First-principles data

[WC] Fe2Si (space group P-62m): density of states N(E) averaged over approximately EF ± 0.4 eV = 0.749 states/eV per atom, spin polarisation of the electronic states near the Fermi level = -54.53 %, maximum spin magnetic moment on a single atom = 2.194 μB
[PBEsol] Ge15C (space group P1), neutral Ge monovacancy (V_Ge) (site 11 of 15), supercell size: 32 atoms: density of states N(E) averaged over approximately EF ± 0.4 eV = 0.205 states/eV per atom